Zr4AgZn [P4/mmm], (101) surface, 9.4 Å film by LDA → work function 3.6 eV
CuPd$_9$Zn$_2$ [P4/mmm, no. 123] by HSE06 → density of states within about 0.4 eV of the Fermi level 0.635 states/eV per atom
CHfNZr [P3m1, no. 156], Va$_{N}$[0] center (next to 6 Zr), 32-atom host supercell, chemical potentials taken from the elemental phases by r2SCAN → formation energy 3.0 eV
AgCu$_3$Ru$_2$ [Amm2, no. 38], (010) facet, 7.5 Å thick by HSE06 → density of states within about 0.2 eV of the Fermi level 0.338 states/eV per atom